Calculated properties

HSE06 on r2SCAN+rVV10 geometries predicts that P42/nmc-phase Hf0.5Zr0.5O2 whose cation sites are 3.12% Ca and whose O sites are 1.56% vacant, the vacancies compensating the dopant (zero pressure, one Zr16Hf15CaO63 SQS) (remark: not checked against measurements) has a theoretical electronic band gap (counting any defect levels) of 5.64 eV. optB88-vdW//rev-vdW-DF2 gives the reaction Ta((CH3)3CN)(N(CH3)2)* → Ta((CH3)3CN)* + N(CH3)2* on Al-terminated Al3Ta(110) (remark: the same calculation in rev-vdW-DF2 missed its lab check; an earlier saddle may be higher) an E_a from the adsorbed reactant of 1.10 eV. r2SCAN predicts that an O atom (bonded to 2 Ga and 1 Zn; 3.03 Å from the defect) at an O vacancy (charge 0; the missing O was bonded to 1 In, 1 Ga and 2 Zn; nearest metals Ga at 1.4 Å, Zn at 1.4 Å, In at 2.5 Å, Zn at 2.7 Å and Zn at 3.4 Å) in amorphous In-Ga-Zn-O (In:Ga:Zn = 1:3:2) (remark: not checked against measurements; a learned potential made the glass; with the core hole its sign may differ) has an O 1s binding energy shift in the initial-state approximation, relative to the O mean in the pristine film of 0.24 eV and an initial-state chemical shift of the O 1s XPS binding energy from the same atom's defect-free value of -0.33 eV. transition-state theory on RPBE//r2SCAN+rVV10 predicts that the reaction AsH3(g) + Cl* → AsH2* + HCl(g) (exchange with a surface group; the molecule's H atom bonds to the surface group's Cl atom, and the rest of the molecule stays on the surface) at a surface In atom on otherwise bare InP(001)(2×4) mixed-dimer surface (H on an adjacent P, 2.77 nm² surface cell) (remark: not checked against measurements; the barrier may be largely the molecule's release from another site; the products lie above the transition state) has a log10 of the rate in s⁻¹ per unoccupied site for gas-phase reactant at 1 Torr crossing the barrier at 400 °C of -5.0, a log10 of the rate in s⁻¹ per unoccupied site for gas-phase reactant at 1 Torr crossing the barrier at 550 °C of -3.7 and a log10 of the rate in s⁻¹ per unoccupied site for gas-phase reactant at 1 Torr crossing the barrier at 700 °C of -2.8. r2SCAN gives O diffusing interstitially in beta-CSi (path: the lowest for long-range travel, charge 0) (remark: depends on the cell's size; not checked against measurements) an energy barrier to migration with the cell volume changed hydrostatically by -1.5% of 2.854 eV, an energy barrier to migration with the cell volume changed hydrostatically by +1.5% of 2.828 eV, a migration energy at -2% biaxial strain in the (001) plane for the most favorable orientation of 2.799 eV, a migration energy at +2% biaxial strain in the (001) plane for the most favorable orientation of 2.779 eV, a migration energy at -1% strain under uniaxial stress along [110], most favorable orientation of 2.848 eV and a migration energy at +1% strain under uniaxial stress along [110], most favorable orientation of 2.874 eV. rev-vdW-DF2 on r2SCAN+rVV10 geometries gives the reaction Si-H + NH3 → Si-NH2 + H2 of one molecule with one Si-H bond in hydrogenated amorphous silicon nitride (SiN:H) with 20% H (modelled as Si44N62H26) (at one 1.48 Å bond picked for a low transition state, with the attacked Si bonded to H at 1.48, N at 1.78, N at 1.81 and N at 1.82 Å, and the leaving H to 1 Si) (remark: barely checked against measurements; the glass is a bond-switching model; probably about 0.2 eV too low, to judge by coupled cluster on molecules) a TS energy (relative to the isolated molecule and bare glass) of 0.78 eV and an E_a (from the molecule's lowest state next to the bond) of 1.42 eV. r2SCAN-D4/SMD//B3LYP-D4 with no outer waters gives the aqueous conversion of [WO2(C2H4O2)(OH)2(H2O)] (distorted octahedral, singlet, ligand bound by 1 carboxyl O, protonated at carboxyl O) to [WO2(C2H3O2)(OH)(H2O)2] (octahedral, singlet, ligand bound by 1 carboxyl O) (balanced by liquid water; ligand, in any protonation state: acetate) (remark: not checked against measurements) a standard-state Gibbs free energy change (25 °C) of 7.2 kJ mol⁻¹. HSE06 predicts that In-Nb co-doped m-Hf0.5Zr0.5O2 (P21/c), 12.5 cat% In and 12.5 cat% Nb (zero pressure, one Hf12Zr12In4Nb4O64 SQS) (remark: not checked against measurements) has an average high-frequency dielectric constant ε_∞ of 4.51. r2SCAN ΔSCF on r2SCAN+rVV10 geometries gives a surface Ru atom (bonded to H, 6 Al and 4 Ru; 0.1 Å above the adsorbate-free surface's top heavy atom) beside reacted SiH(NMe2)3 (split into C6H18N3Si (on Ru) and H (on Ru)) on bare (110) face of RuAl (at a coverage of 1.00/nm²) (remark: its lab check passed, but had no case like this; its calibration, in a metal, may not carry over; other products may be lower) a Ru 3d5/2 core-level binding energy relative to E_F (calibrated against one experimental peak) of 278.58 eV. r2SCAN predicts that a suspended (111)-oriented film, 1.24 nm in thickness, of Si2Ti (Fddd) (a < b < c setting, 20 atomic planes, Si-terminated top and bottom, as-cut spacing of 0.28 Å to the next Si plane, 300 K, I ∥ [10-1]) (remark: not checked against measurements; partly reconstructed from the ideal cut) has a G_ball/W of 6.14 G₀/nm, a Sharvin conductance per unit cross section G_Sh/A of 0.384 ×10¹⁵ S/m², a ballistic conductance per unit area relative to bulk of 0.658 and a bulk-normalized conductivity (CRTA, same τ as bulk) of 0.340. LAK on r2SCAN geometries predicts that a Zn atom (neighbours O at 1.89, 2.07 and 2.10 Å; nearest metal Ga at 2.79 Å; 1.72 Å from the defect) at an O vacancy (charge +1; the missing O was bonded to 1 Ga and 2 Zn; nearest metals Zn at 1.7 Å, Ga at 1.7 Å, Zn at 2.3 Å, Zn at 2.6 Å and Ga at 3.3 Å) in amorphous In-Ga-Zn-O (In:Ga:Zn = 1:3:6) (remark: not checked against measurements; a learned potential made the glass; the isotropic part lacks core polarization; this form is never the stable one in HSE06) has a zinc-67 isotropic hyperfine constant of 193 MHz, a smallest-magnitude principal value of the ⁶⁷Zn hyperfine tensor of 182 MHz, an intermediate-magnitude principal value of the ⁶⁷Zn hyperfine tensor of 186 MHz and a largest-magnitude principal value of the ⁶⁷Zn hyperfine tensor of 210 MHz. rev-vdW-DF2 with HSE06 band edges gives Ir at the Si position in low quartz (O2Si) (Δμ_i = 0 for all elements, relative to the elemental phases) (remark: not converged with the cell's size; not checked against measurements) a formation energy ΔE_f with the Fermi level at the center of the bandgap of 9.93 eV and an equilibrium charge state for a mid-gap Fermi level of 0.00 e. rev-vdW-DF2 predicts that the band of the symmetric C-H stretch of CH3 bonded to C (3 modes per cell) at the reacting site after the step O-H* + Hf(NEtMe)4 → O-Hf(NEtMe)3* + HNEtMe on OH/H-terminated Si(100)-(2×1) (one of each per dimer, all OH on the same side of the dimer row) (simulation cell of 1.2 nm²) (remark: not checked against measurements; the product may have lower forms) has an IR intensity per cell from the dynamic dipole normal to the surface of 15 km/mol. transition-state theory with Eckart tunneling on ωB97M-V//ωB97X-D3(BJ) predicts that the gas-phase ligand exchange SiH3N(CH3)2 + SiH2I2 → SiH3I + SiH2IN(CH3)2 (remark: not checked against measurements) has a log10 rate constant (cm3 molecule-1 s-1, 100 °C, high-P limit) of -23.0, a log10 rate constant (cm3 molecule-1 s-1, 200 °C, high-P limit) of -21.5, a log10 rate constant (cm3 molecule-1 s-1, 300 °C, high-P limit) of -20.5 and a log10 rate constant (cm3 molecule-1 s-1, 400 °C, high-P limit) of -19.8. transition-state theory on optB88-vdW//r2SCAN+rVV10 (no better than guessing on published processes) predicts that the initial uptake of bis(tert-butylimido)bis(dimethylamido)molybdenum after the inhibitor acetic acid (100 Pa; a layer with a one-molecule gap in each cell wherever it stays) on Mo(110) (clean) vs. a-SiO2 (4.1 OH nm⁻²) (partial pressure of the precursor: 10 Pa) (remark: r2SCAN+rVV10 missed its lab check on sticking probabilities; first steps on ideal surfaces, not a film's selectivity; one patch of a glass that a learned potential made; the limits are for a further step that takes 1 s or no time; the slab has a lower form; this approach missed its lab check on selectivity; uptake on SiO2 is rough) has a log10 uptake-rate ratio, Mo(110) over SiO2, at 150 °C (lower bound) of -15.3 and an upper limit of log10 of the uptake rate on Mo(110) over that on SiO2 at 150 °C of 0.0. HISS predicts that Pd at the Si position in zincblende GeSi (ordered alloy, total magnetic moment 0 μB for q = 0 and 1 μB for q = -1) (remark: the same atoms are lower as another defect; the spin is unsure; this method missed its lab check) has an E(1-/0) - E_VBM of 0.85 eV and an E_CBM - E(1-/0) of 0.50 eV. ωB97X-D3(BJ) predicts that gaseous Ti(OMe)3(SMe)⁺ (doublet, cation of: (methanethiolato)trimethoxotitanium) has a distance from the Ti centre to the nearest ligand O atom of 1.733 angstrom, a longest center-to-ligand Ti–O distance of 1.745 angstrom, a Ti–S separation of 2.486 angstrom, a min ∠O-Ti-O of 115 °, a largest angle subtended at Ti by two O atoms of 116 ° and a smallest O–Ti–S bond angle of 102 °. ωB97M-V//r2SCAN+rVV10 gives the reaction Sc* + 3 F* + 3 HCl(g) → Sc vacancy + ScCl3(g) + 3 HF(g) at a top Sc atom (originally bonded to 6 F) on sixfold-coordinated site on ScF3(100) (cell area 1.62 nm²) (remark: r2SCAN+rVV10 missed its lab check on which materials etch; includes a rearrangement of the surface; the vacancy's form may be peculiar to r2SCAN+rVV10) an overall energy of reaction per atom etched of 5.00 eV. LDA predicts that wurtzite GaN with 16.7% In on the cation sublattice ((0001) growth plane, -3% biaxial strain, one quasi-random Ga40In8N48 simulation cell, free of domain walls) (remark: not checked against measurements) has a stress-form piezoelectric constant (e33) of 0.58 C/m2, a stress-form piezoelectric constant (e31) of -0.78 C/m2, a stress-form piezoelectric constant (e15) of -0.51 C/m2 and a piezoelectric modulus e31,f of a laterally clamped film of -0.94 C/m2. ωB97M-V//ωB97X-D3(BJ) predicts that the reaction GeHFCl(g) + e⁻ → GeHF⁻(g) + Cl(g) (remark: not checked against measurements) has a thermodynamic threshold (T = 0 K) of 1.62 eV. r2SCAN ΔSCF on HSE06+D3(BJ) geometries gives an O atom (bonded to 4 Hf at 2.09 to 2.71 Å; 2.7 Å from the defect's centre; 3.4 Å into the amorphous HfO2 from the interface) at an O dangling bond (backed by one Hf) (charge -1; 2.0 Å into the amorphous HfO2 from the interface) in a stack of amorphous HfO2 on monolayer MoS2 (remark: atoms' shifts narrowly missed their lab check; one small model of the interface) an O 1s CLS vs. the same atom with the defect absent of -0.24 eV. rev-vdW-DF2 gives cyclo-CCHCHCHCH adsorbed on Rh(111) (remark: this method missed its lab check) a ΔE_form (ref. CH4(g) and H2(g)) of 4.81 eV. ωB97M-V//ωB97X-D3(BJ) gives the gas-phase protolysis RuCp2 + HCOOH → Ru(HCOO)Cp + CpH a ratio of the Eckart tunneling-corrected to the uncorrected rate constant for the highest TS at 100 °C of 1, a ratio of the Eckart tunneling-corrected to the uncorrected rate constant for the highest TS at 200 °C of 1, a ratio of the Eckart tunneling-corrected to the uncorrected rate constant for the highest TS at 300 °C of 1 and a ratio of the Eckart tunneling-corrected to the uncorrected rate constant for the highest TS at 400 °C of 1. r2SCAN+rVV10 gives a shorted FeCAP made of (001)-oriented Pca21 HfO2 and (111)-oriented, zirconium-terminated ZrN electrodes (NaCl-type ZrN strained onto a film of 8 cation planes, sharp-interface monodomain model, polarization relative to the cubic CaF₂-type structure) (remark: this method missed its lab check; the electrode is strained by up to 6.9%; includes any change in the interface's bonding) a change in electron barrier height on polarisation reversal (pointing away from the electrode minus towards it) of 0.54 eV, an n-type Schottky barrier shift for P away from the electrode relative to P toward it, rescaled to a thick ferroelectric layer of 0.60 eV and a screening length λ_eff of 0.049 angstrom.